{"compound": "NF3 adsorption on Si(100)-2×1 with a single Cl on each atom of every dimer", "system": "molecular adsorption, coverage 0.85 nm⁻²", "method": "r2SCAN+rVV10", "remark": "at best metastable, as a reacted form is lower in r2SCAN+rVV10", "deformation energy of the surface [eV]": 0.00, "deformation energy of the adsorbate [eV]": 0.00, "interaction energy of the deformed adsorbate and surface [eV]": -0.16, "nonlocal dispersion term of the adsorption energy [eV]": -0.11, "zero-point energy change on adsorption [eV]": 0.01, "highest harmonic wavenumber of the adsorbate [cm-1]": 1040}
{"compound": "free pair of neutral krypton and lanthanum atoms", "system": "lowest-lying state found, unrestricted orbitals", "method": "scalar-relativistic ωB97M-V", "remark": "unlike r2SCAN's", "net number of unpaired spins (1.2 Å apart)": 1, "net number of unpaired spins (1.6 Å apart)": 1, "net number of unpaired spins (3 Å apart)": 1, "net number of unpaired spins (3.25 Å apart)": 1, "net number of unpaired spins (3.5 Å apart)": 1}
{"compound": "aqueous conversion of [In(C3H3O4)(H2O)5]²⁺ (octahedral, singlet, ligand bound by 1 carboxyl O, protonated at carboxyl O) to [In(C3H3O4)(H2O)4]²⁺ (octahedral, singlet, ligand bound by 2 carboxyl O, protonated at carboxyl O)", "system": "balanced by liquid water; ligand, in any protonation state: malonate", "method": "ωB97M-V/SMD//B3LYP-D4 with no outer waters", "remark": "not checked against measurements", "standard Gibbs energy change at 25 °C [kJ/mol]": 10.3}
{"compound": "clean (111) surface of copper", "system": "MoO2Cl2 adsorbed on a full inhibitor layer of pyridine (bound by pyridine → C5H4N* + ½ H2; 4.7 per nm²), A = 1.48 nm² per cell", "method": "optB88-vdW//r2SCAN+rVV10", "remark": "not checked against measurements; the adsorbed precursor is ionized, so this holds only at about one per cell", "molecular adsorption energy (negative if bound) [eV]": -1.23}
{"compound": "clean (0001) surface of ruthenium", "system": "reaction HfCp(NMe2)3 → Hf(C5H5)(NMe2)2* + NMe2* (HfCp(NMe2)3 = (cyclopentadienyl)tris(dimethylamido)hafnium) at a full inhibitor layer of aniline (bound by aniline → C6H6N* + ½ H2; 1.9 per nm²), 1.57 nm² slab cell, gas phase at 10 Pa", "method": "transition-state theory on optB88-vdW//r2SCAN+rVV10", "remark": "not checked against measurements; an unconfirmed saddle; with estimated vibrations", "log10 of the rate constant of the reaction from the adsorbed state in s⁻¹ (250 °C)": -14.0}
{"compound": "Si4O5N2 on Si(001)", "system": "Si dangling bond (backed by three Si, a model of the Pb1 centre) with P in place of the Si near the interface, 1.1 Å into the Si from interface 2", "method": "TASK", "remark": "one site in one model; shallow levels aren't counted", "stable charge across the gap of Si [e]": 0.00}
{"compound": "substrate-free Hf0.5Zr0.5O2 film 4 cation layers thick, cut parallel to the (001) plane of the monoclinic P21/c crystal", "system": "Hf and Zr on alternating planes, each surface covered with 2 H2O per 27 Å² cell", "method": "PBEsol on r2SCAN+rVV10 geometries", "remark": "not checked against measurements; sensitive to the arrangement of H", "magnitude of the difference between its faces' vacuum levels [eV]": 0.17}
{"compound": "dissociative (e,2e) reaction of gas-phase CH3CF2 leading to neutral CH3CF and the F⁺ ion", "system": "parent molecule: 1,1-difluoroethyl radical", "method": "B2GP-PLYP-D3(BJ)//ωB97X-D3(BJ)", "remark": "not checked against measurements", "thermochemical threshold energy at 0 K [eV]": 22.07}